Q: What does r2SCAN+rVV10 give for the band of the rock of CH2 bonded to two C (mixed with the bend of CH bonded to two C and Ru; the lower in wavenumber of 2 such; one mode per cell) at the reacting site after the step Ru(chd)(CO)3 → Ru(chd)(CO)2* + CO (chd = 1,3-cyclohexadiene) on NH2/NH-terminated β-Si3N4(0001) (6.0 NH2 nm⁻², 6.0 NH nm⁻²) (1.5 nm² cell) (remark: not checked against measurements; the product may have lower forms)?
A: The infrared intensity I⊥ (per cell, field perpendicular to the surface plane) is 14 km/mol.